crystal, space group, case, method, remark, result
Si4C3Ge, Amm2, -, LDA, -, "near-Fermi-level density of states (DOS, window half-width ≈ 0.4 eV) 0.102 states/eV per atom"
InGa3N2As2, Amm2, "neutral N vacancy (next to 4 Ga), 32-atom host supercell", LDA, "doubtful: the average over energy may be far from the value at the Fermi level itself, and can even change the other way", "near-Fermi-level density of states (DOS, window half-width ≈ 0.4 eV) 0.193 states/eV per atom"
MnFeCoNi5, P4/mmm, -, GGA-PBEsol, -, "near-Fermi-level density of states (DOS, window half-width ≈ 0.4 eV) 0.920 states/eV per atom; spin polarization near E_F -15.47 %; largest local spin magnetic moment μ_spin 3.054 Bohr magnetons"
TiNbN2, I4_1/amd, "neutral N vacancy, 32-atom host supercell", r²SCAN, -, "near-Fermi-level density of states (DOS, window half-width ≈ 0.4 eV) 0.453 states/eV per atom"
W5Mo2, I4/mmm, "Nb at the Mo position, Nb doping level: 10%", GGA-PBE, -, "near-Fermi-level density of states (DOS, window half-width ≈ 0.4 eV) 0.498 states/eV per atom"
BaTa3O6, R3m, "Hf substituting for Ta, 11.1% Hf", GGA-PBEsol, -, "near-Fermi-level density of states (DOS, window half-width ≈ 0.4 eV) 0.351 states/eV per atom"
AuCd, R-3m, "neutral Au vacancy, 32-atom host supercell", WC, -, "near-Fermi-level density of states (DOS, window half-width ≈ 0.4 eV) 0.288 states/eV per atom"
body-centered cubic lithium metal, -, -, r²SCAN, -, "near-Fermi-level density of states (DOS, window half-width ≈ 0.4 eV) 0.445 states/eV per atom"
Pt4GeSi3, Pm, "In at the Si position (site 3 of 3), In doping level: 16.7%", r²SCAN, -, "near-Fermi-level density of states (DOS, window half-width ≈ 0.4 eV) 0.231 states/eV per atom"
Si6CGe5, P3m1, -, optB88-vdW, -, "near-Fermi-level density of states (DOS, window half-width ≈ 0.4 eV) 0.075 states/eV per atom"
Y2Re4SiGeC2, Amm2, -, GGA-PBEsol, -, "near-Fermi-level density of states (DOS, window half-width ≈ 0.4 eV) 0.515 states/eV per atom"
ZnCdO2, P4/mmm, -, optB88-vdW, doubtful, "near-Fermi-level density of states (DOS, window half-width ≈ 0.4 eV) 0.036 states/eV per atom"
β-diniobium nitride, P-31m, -, GGA-PBE, -, "near-Fermi-level density of states (DOS, window half-width ≈ 0.4 eV) 0.432 states/eV per atom"
TiTaRe2, Fm-3m, -, GGA-PBE, -, "near-Fermi-level density of states (DOS, window half-width ≈ 0.4 eV) 0.540 states/eV per atom"
Ti2GaAl, Pmmm, "neutral Ga vacancy, 32-atom host supercell", r2SCAN+SOC, -, "near-Fermi-level density of states (DOS, window half-width ≈ 0.4 eV) 0.776 states/eV per atom"
CsRbSb2O6, Fm-3m, -, GGA-PBEsol, doubtful, "near-Fermi-level density of states (DOS, window half-width ≈ 0.4 eV) 0.183 states/eV per atom"
iridium ditelluride, C2/m, "(11-20) biaxial strain, ε_∥ = +0.75%", LDA, -, "near-Fermi-level density of states (DOS, window half-width ≈ 0.4 eV) 0.538 states/eV per atom"
Ta5VC6, C2/m, -, GGA-PBE, -, "near-Fermi-level density of states (DOS, window half-width ≈ 0.4 eV) 0.338 states/eV per atom"
Zr6AlSiC4, P-6m2, "neutral Zr vacancy (site 2 of 3), 36-atom host supercell", GGA-PBE, -, "near-Fermi-level density of states (DOS, window half-width ≈ 0.4 eV) 0.305 states/eV per atom"
Hf3C2N, I4/mmm, "neutral Hf vacancy (next to 5 C and 1 N), 30-atom host supercell", GGA-PBEsol, -, "near-Fermi-level density of states (DOS, window half-width ≈ 0.4 eV) 0.243 states/eV per atom"
In2GaNAs2, P3m1, "neutral N on the As site (next to 4 In), 24-atom host supercell", r²SCAN, doubtful, "near-Fermi-level density of states (DOS, window half-width ≈ 0.4 eV) 0.092 states/eV per atom"
Co2PtNi3Si6, Pm, "neutral Co on the Si site (site 2 of 6), 24-atom host supercell", GGA-PBE, -, "near-Fermi-level density of states (DOS, window half-width ≈ 0.4 eV) 0.521 states/eV per atom; spin polarization near E_F -2.26 %; net spin magnetic moment per cell 0.567 Bohr magnetons; largest local spin magnetic moment μ_spin 0.605 Bohr magnetons"
Y3SeS2, Immm, -, GGA-PBEsol, -, "near-Fermi-level density of states (DOS, window half-width ≈ 0.4 eV) 0.438 states/eV per atom; direction-averaged ω_p 5.840 eV; directionally averaged resistivity–mean free path product 12.04 10⁻¹⁶ Ω m²; alloy formation enthalpy from the Fm-3m parent compounds YS and YSe 8.866 meV/atom"
GeSn7, P-43m, "P at the Ge position, 1 out of 4", GGA-PBE, -, "near-Fermi-level density of states (DOS, window half-width ≈ 0.4 eV) 0.137 states/eV per atom"